Simulation summary

compound, method, remark, result
CH substituting for N in freestanding monolayer h-BN, dielectric-dependent range-separated hybrid r²SCAN, -, ground-state charge for electron chemical potential at midgap 0.00 e; exclusively stable charge state 0.00 e
Nb_W–V_Se complex in free-standing monolayer 2H-WSe2, rev-vdW-DF2, -, ground-state charge for electron chemical potential at midgap -1 e
W adatom on free-standing monolayer 2H-MoSe2, HSE, -, ground-state charge for electron chemical potential at midgap 0.00 e; maximum stable charge state 1 e; lowest stable charge state -1 e
adatom of S on the S face on free-standing monolayer WSSe (Janus 2H), r²SCAN+rVV10, -, ground-state charge for electron chemical potential at midgap 0.00 e
freestanding 1T-PtSe2 monolayer with one Se vacancy, r²SCAN+rVV10, -, ground-state charge for electron chemical potential at midgap 0.00 e
Sn on Hf's site in free-standing monolayer 1T-HfS2, HSE, -, ground-state charge for electron chemical potential at midgap 0.00 e; maximum stable charge state 0.00 e; lowest stable charge state -1 e
an adatom of In on free-standing monolayer phosphorene, HSE, -, ground-state charge for electron chemical potential at midgap 1 e; maximum stable charge state 1 e; lowest stable charge state 0.00 e
single Cl-for-S substitution in a freestanding 2H-MoS2 monolayer strained in plane to εxx = εyy = +2%, dielectric-dependent range-separated hybrid r²SCAN, a charge is only barely stable, ground-state charge for electron chemical potential at midgap 1 e; maximum stable charge state 1 e; lowest stable charge state -1 e
Cl_Se substitutional impurity in unsupported Janus monolayer MoSSe with 2H structure, rev-vdW-DF2, a further charge may be stable, ground-state charge for electron chemical potential at midgap 1 e
substitutional defect W_Mo in an unsupported 2H-MoTe2 sheet one monolayer thick, HSE, -, ground-state charge for electron chemical potential at midgap 0.00 e; exclusively stable charge state 0.00 e
vacancy–adatom pair (V_W with an adjacent H adatom) in isolated single-layer 2H-WS2, HSE, -, ground-state charge for electron chemical potential at midgap 0.00 e; maximum stable charge state 1 e; lowest stable charge state -1 e
As substituting for In in free-standing monolayer InSe, HSE, -, ground-state charge for electron chemical potential at midgap 0.00 e; maximum stable charge state 2 e; lowest stable charge state 0.00 e
Sb substituting for Ga in free-standing monolayer GaSe, r²SCAN+rVV10, -, ground-state charge for electron chemical potential at midgap 0.00 e
Au_ad on free-standing monolayer PdSe2 (pentagonal), rev-vdW-DF2, -, ground-state charge for electron chemical potential at midgap 0.00 e
Sn_Ge in free-standing puckered monolayer GeSe, r²SCAN+rVV10, -, ground-state charge for electron chemical potential at midgap 0.00 e
substitutional Re on the Hf site in freestanding 1T-HfSe2 monolayer, r²SCAN+rVV10, -, ground-state charge for electron chemical potential at midgap 0.00 e